With HSE06 hybrid DFT, we obtain for La on Zr's site next to Si on Zr's site in monoclinic ZrO2 (P21/c) (charge 0, spin 1/2, about C1 symmetry, nucleus: Zr with 7 O at 2.06 to 2.28 Å, 2.19 Å from the atom with the most spin) (remark: a lower, rearranged state exists) a ⁹¹Zr nuclear quadrupole coupling constant (NQCC) of 12.5 MHz, a quadrupolar asymmetry parameter ηQ of 0.86, a spin density integrated over the atom's Voronoi cell of -0.002 electrons, a s-projected spin magnetization within the atom's PAW sphere of -0.001 electrons and a d contribution to the site's PAW-sphere spin magnetisation of -0.003 electrons.